First-principles data

PBEsol + Kubo-Greenwood run on tetragonal zirconium trialuminide (space group I4/mmm, tetragonal), vacancies created by randomly removing Al atoms, D023 structure, 2.9 per 100 lattice sites, or 4% of the Al sites, atoms at rest, averaged over directions (remark: not checked against measurements) finished: residual resistivity = 55.2 μΩ cm, residual resistivity per defect concentration = 19 μΩ cm per % of sites
LDA + Kubo-Greenwood on PBEsol geometries run on cubic nickel disilicide (space group Fm-3m, cubic), C atoms dispersed at random in the lattice interstices, 5.8 per 100 lattice sites, atoms at rest, averaged over directions (remark: not checked against measurements; many defects may have changed form on relaxing; not fully relaxed) finished: residual resistivity = 113 μΩ cm, residual resistivity per defect concentration = 19 μΩ cm per % of sites